First-principles data

r2SCAN, against HSE06's band edges gives K_i in Y2BeO4 (yttrium beryllium oxide) (#62) a depth of the donor charge transition level from the CBM of 1.13 eV and a deepest defect level measured from the nearest band edge of 1.13 eV.